Q: What does EAM (force field) give for Pd5Ti3 (P4/mmm) (remark: doubtful: it relaxed to a cell whose proportions differ from the given one's by over 8%)?
A: The volume is 16 Å³/atom.